crystal & symmetry & functional & volume [Å^3/atom] \\
\hline
Sn$_{3}$CGe$_{2}$ & I-4m2, no. 119 & MACE-MPA-0 (machine-learned potential) & 24.3 \\
Ca2Ga3Ge & Cm & HSE06 & 21.6 \\
Rb$_{2}$PdClF$_{2}$Br & Amm2, no. 38 & r2SCAN & 25.4 \\
Ti$_{2}$Nb$_{5}$ & R-3m, no. 166 & PBEsol & 17.2 \\